compound & symmetry & functional & result \\
\hline
Ni1 Pt4 Sc5 & P4/mmm, tetragonal & DFT (r2SCAN) & real part of the dielectric constant at a wavelength of 633 nm -6.1; optical dielectric constant (imaginary part, 633 nm) 7.3 \\
F6 Hf1 Sn1 & C2/m, monoclinic & DFT (r2SCAN) & Hf 5d electron count per atom (filled states) 1.4; centroid of the occupied Hf 5d PDOS (E$_{VBM}$ = 0) -4.77 eV; Sn 5s electron count per atom (filled states) 1.9; centroid of the occupied Sn 5s PDOS (E$_{VBM}$ = 0) -2.78 eV; Sn 5p electron count per atom (filled states) 0.6; centroid of the occupied Sn 5p PDOS (E$_{VBM}$ = 0) -4.94 eV \\
C$_{18}$H$_{20}$N$_{6}$O$_{6}$ & P$\bar{1}$, triclinic & r²SCAN+rVV10 & effective mass of electrons 6.20 mₑ \\
F5 O1 Rb3 V1 & I4mm, tetragonal & r²SCAN+U shifted to the HSE06 gap & RI at 589 nm (polarization ⊥ c) 1.48; index of refraction along c at a wavelength of 589 nm 1.61 \\